DFT results

formula, case, functional, remark, ¹⁷O C_Q [MHz]
amorphous InGaZnO4 cooled from the melt at 270 K/ps, "O atom (bonded to 3 In; 3.15 Å from the defect) at an O vacancy (charge 0; the missing O was bonded to 2 In and 1 Ga; nearest metals Ga at 1.1 Å, In at 2.0 Å, In at 3.0 Å, Zn at 3.2 Å and In at 3.6 Å)", HSE06 on r2SCAN geometries, such values missed their lab check; a learned potential made the glass; includes a lasting rearrangement of the glass, 6.13